ThPt2Al2 (#139), wavelength: 633, thickness: 10 by PBE, from the optical spectrum -> plasma energy of the free electrons 5.43 eV
ThHSe (#129) by r²SCAN+rVV10, from the optical spectrum -> plasma energy of the free electrons 4.29 eV
Sr2TaTcO6 (Fm-3m) by r²SCAN, from the optical spectrum -> plasma energy of the free electrons 3.10 eV
MgCuAu2 (#225) by r²SCAN, from the optical spectrum -> plasma energy of the free electrons 8.72 eV